DFT results

Mg4SiGe (R-3m, no. 166), neutral germanium-on-silicon antisite, 24-atom supercell under +1.6% (0001) biaxial strain ({111} of the parent cubic lattice), pure-element chemical potentials
functional: PET-OMat-S (machine-learned potential)
formation energy: -0.38 eV

titanium monosilicide (TiSi) (Cmmm, no. 65), (100)-oriented surface, 9.1 Å thin film
functional: PBEsol
remark: doubtful: it includes the strain energy of another functional's geometry
surface energy: 1.91 J/m²

gallium aluminum antimonide GaAl4Sb5 (Imm2, no. 44), neutral interstitial antimony, 30-atom supercell, elemental reference states
functional: MACE-MPA-0 (machine-learned potential)
formation energy: 2.52 eV

Ba2PbTiO6 (Cm), neutral Ba vacancy, 30-atom cell, from the pure elements
functional: RPBE
remark: doubtful: it includes the strain energy of another functional's geometry
formation energy: 7.91 eV